Calculated properties

formula & symmetry & functional & E$_{f}$ [eV per atom] \\
\hline
Pt$_{5}$Ge & C2/m, #12 & r2SCAN & -0.20 \\
Hg$_{2}$ZnTe$_{3}$ & Imm2, #44 & HSE06 & -0.39 \\